When Sn2S3Se (No. 6) is calculated with TM (remark: doubtful: it includes the strain energy of another functional's geometry), the total-energy difference E − E(ordered P-1) is 1.511 meV atom⁻¹.

We ran r²SCAN on AuK4I2Cl (No. 74) and found that its total-energy difference E − E(ordered P-1) is -7.422 meV atom⁻¹.

We ran r²SCAN on Co3Fe3Mn2Hf4 (No. 166) (remark: doubtful: it includes the strain energy of another functional's geometry) and found that its total-energy difference E − E(ordered P-1) is -7.313 meV atom⁻¹.

We ran HSE on Ag2CaSrO4 (No. 15) and found that its total-energy difference E − E(ordered P-1) is 2.329 meV atom⁻¹.